Computed values

Q: What does DFT (PBEsol) give for antipolar orthorhombic (Pbca) Hf<sub>0.5</sub>Zr<sub>0.5</sub>O<sub>2</sub> doped with 12.5 cat.% Al, charge-compensated by oxygen vacancies on 3.12% of the O sites (on a (001) polar-phase template at +2% epitaxial strain, in its own energetically favored orientation, one Hf<sub>14</sub>Zr<sub>14</sub>Al<sub>4</sub>O<sub>62</sub> quasirandom configuration) (remark: not checked against measurements)?
A: The relative energy ΔE (vs. monoclinic film) is 94.7 meV per formula unit.

Q: What does r2SCAN meta-GGA give for tetragonal (P42/nmc) ZrO2 with Mg on 6.25% of the cation sites and compensating vacancies on 3.12% of the O sites (clamped to the polar phase's (111) plane at +2% biaxial strain, in its own lowest orientation, one quasi-random Zr30Mg2O62 cell) (remark: the same calculation in r2SCAN+rVV10 missed its lab check; the tetragonal cell is distorted, and is tetragonal only on average)?
A: The relative energy ΔE (vs. monoclinic film) is -15.6 meV per formula unit.

Q: What does r2SCAN+rVV10 give for antipolar orthorhombic (Pbca) ZrO2 with Ca on 6.25% of the cation sites and compensating vacancies on 3.12% of the O sites (clamped to the polar phase's (001) plane at -2% biaxial strain, in its own lowest orientation, one quasi-random Zr30Ca2O62 cell) (remark: not checked against measurements; the monoclinic phase is strongly distorted)?
A: The relative energy ΔE (vs. monoclinic film) is -47.5 meV per formula unit.